Simulation summary

## AgCl (space group P63/mmc)
r2SCAN results
static dielectric constant ε0: 9
lab value: AgCl (Fm-3m): static permittivity = 11.15 (298 K)

## KCuO(110) surface (space group Cmcm, #63)
r2SCAN results
E_vac − E_VBM: 1.9 eV

## Cs2Li2HfO4 (space group P42/mcm)
HSE06 results
formation energy: -2.1 eV per atom

## Ag₂HgGeSe₃S(010) surface (space group Cm, #8)
r²SCAN+rVV10 results
surface energy: 0.5 J/m²

## Cs₂Cd₂ZnSnSb₄ (space group P4₂/mcm, #132), without spin polarization
HSE06 results
calculated energy gap: 0.0 eV

## CsRbCdSnTe₄(110) surface (space group I222, #23)
r²SCAN+rVV10 results
remark: may be polar
surface energy: 0.7 J/m²

## LiBTe₂(211) surface (space group I-42d, #122)
r²SCAN+rVV10 results
surface energy: 0.5 J/m²

## In₄SnS₄ (space group Pa-3, #205)
HSEsol results
calculated energy gap: 2.2 eV